{"formula": "quartz (silica)", "sg": "P3221", "case": "(As_Si–V_Si) defect complex", "xc": "HSE06", "remark": "As_Si–v_Si(-3) may not be converged", "total magnetic moment in charge state -3 [Bohr magnetons]": 0}
{"formula": "potassium calcium fluoride", "sg": "Pnma", "case": "point defect Y_Ca", "xc": "r²SCAN with HSE06 band edges", "remark": "further charges may be stable", "number of unpaired electrons in the +1 charge state": 0.00, "number of unpaired electrons in the 0 charge state": 1}
{"formula": "RbTcO2F4", "sg": "P-421m", "xc": "r²SCAN+rVV10", "exfoliation energy [meV/Å²]": 10.7, "E_exf [meV atom⁻¹]": 21, "monolayer IP [eV]": 9.10, "electron affinity of the monolayer [eV]": 6.15}
{"formula": "CsZn2HP2O8 (010)", "sg": "Cmce", "case": "a half layer of CsH termination above O", "xc": "r2SCAN", "surface formation energy [J/m²]": 0.38}
{"formula": "In0.278Bi1.722Se3", "sg": "R-3m", "case": "randomly mixed alloy", "xc": "r²SCAN+rVV10", "E_f [eV per atom]": -0.47}
{"formula": "Cu2MoSe4", "sg": "P-42m", "case": "Br on Se's site, in the growth that favours it most", "xc": "r²SCAN+rVV10 with HSE06 band edges", "remark": "further charges may be stable", "E_form (EF at midgap) [eV]": 1.45}
{"formula": "MgCd2Te3", "sg": "Cc", "case": "small electron polaron", "xc": "r²SCAN+rVV10", "remark": "no self-trapped carrier was found", "energy gain of the trapped state over the delocalized state [eV]": 0.00}
{"formula": "strontium yttrium oxide", "sg": "Fd-3m", "case": "point defect Cl_O, growth conditions giving the lowest defect formation energy", "xc": "r²SCAN with HSE06 band edges", "remark": "further charges may be stable", "defect formation energy at the valence band maximum (q = +1) [eV]": -2.96}